Simulation summary

MACE-MPA-0 (machine-learned potential) gives BaSr4Te5 (C2/m) a formation energy of -1.77 eV per atom. optB86b-vdW gives ZrOsGe (P-62m) (remark: doubtful: it includes the strain energy of another functional's geometry) a formation energy of -0.64 eV per atom. RPA@PBEsol predicts that trigonal RuCo2Ag (#156) (remark: doubtful: it includes the strain energy of another functional's geometry) has a formation energy of 0.27 eV per atom. SevenNet-0 (machine-learned potential) gives hexagonal Ta3Ti2N5 (#187) a formation energy of -1.25 eV per atom. LDA gives trigonal SnGeSi4 (#156) a formation energy of 0.09 eV per atom. HSE06 predicts that tetragonal LaLu3Co4Si4 (#107) has a formation energy of -0.61 eV per atom. LDA predicts that SnGeSeTe (P21/m) has a formation energy of -0.16 eV per atom. PBEsol predicts that triclinic ZnYGaSe2STe (#1) has a formation energy of -0.89 eV per atom. HSE06 predicts that Mo2CSi (Pmm2) has a formation energy of 0.01 eV per atom. PBEsol predicts that TiPdAu (I4mm) has a formation energy of -0.63 eV per atom. SevenNet-l3i5+D3(BJ) (machine-learned potential) predicts that tetragonal In4NP3 (#115) has a formation energy of -0.07 eV per atom. optB88-vdW predicts that tetragonal HfCr2N (#129) (remark: doubtful: it includes the strain energy of another functional's geometry) has a formation energy of -0.88 eV per atom.